First-principles data

* EtCOOH adsorbed on bare W(110), molecular adsorbate, areal density 0.88 nm⁻²: rev-vdW-DF2 shortest bond from adsorbate C to surface W 2.22 angstrom